DFT results

α-cristobalite SiO2(101) with 4.9 single Si-OH groups per nm², reaction O-Hf(MeCp)2(OMe)* + H2O + H2O → O-Hf(MeCp)2(OH)* + MeOH + H2O (co-reactant's ligand exchange; following O-H* + Hf(MeCp)2Me(OMe) → O-Hf(MeCp)2(OMe)* + CH4; the grafted Hf is bonded to one O of the surface), lateral cell area of 1.63 nm² | r2SCAN+rVV10 | Bader charge on the reacting Hf atom in the transition state 2.43 e